DFT results

When Cu-site Mn at the Al-terminated θ-CuAl2(001)–BLG coincidence interface (preferred site, 1 solute/1.08 nm², 3:20 surface cells, twisted by 15°, graphene strained by 3.5% and -0.4% in plane) is calculated with r²SCAN+rVV10 (remark: an idealized interface, with no sites tried inside the graphene), the shortest Mn-Al distance from the solute is 2.49 Å, the shortest Mn-Cu distance from the solute is 2.50 Å, the Bader charge of the Mn solute is -2.04 e, the Hirshfeld magnetic moment of the Mn solute is 2.74 μB and the Voronoi volume of the Mn solute is 14.0 Å³.

When Mn substituting for Ir at the coincidence interface of IrAl(110) with Ta-terminated WC-type TaN(0001) (most energetically favourable site, 1 impurity atom per 1.14 nm², cell matching 9:16, misorientation 5.9°, strain on TaN -0.4%/-4.2%) is calculated with DFT-r2SCAN (remark: an idealized interface, with no sites tried inside the TaN), the shortest Mn-Al distance from the solute is 2.58 Å, the shortest Mn-Ta distance from the solute is 2.66 Å, the shortest Mn-Ir distance from the solute is 3.02 Å, the Hirshfeld magnetic moment of the Mn solute is 3.01 μB and the Voronoi volume of the Mn solute is 14.8 Å³.